atomic Rh adsorbed on Rh(111) precovered with 9.9 AlF per nm², 1.01 nm² cell by rev-vdW-DF2 (remark: this method missed its lab check on clean surfaces) → formation energy, Rh(s) reference -0.40 eV, coverage-induced change in adsorption energy from the clean surface (positive if weaker) -1.95 eV
WHCp adsorbed on W(110) by optB88-vdW//rev-vdW-DF2 (remark: the same calculation in rev-vdW-DF2 missed its lab check) → formation energy relative to W(s), CH4(g) and H2(g) 3.91 eV
interstitial F in amorphous Ga-Zn oxide (Ga:Zn = 2:1), at a site where it rests at charge -1 as a fluoride ion, with F bonded to Zn at 1.97 Å, Zn at 2.03 Å, Zn at 2.48 Å, Fermi level at the conduction band minimum, against ½F2 by HSE06 (relaxed in HSE06) (remark: a learned potential made the glass; not checked against measurements; one site in one model) → defect formation energy E^f[X^q] for q = -1 -3.67 eV
Mo(C6H6)* on Mo(111) by rev-vdW-DF2 (remark: this method missed its lab check) → formation energy relative to Mo(s), CH4(g) and H2(g) 4.17 eV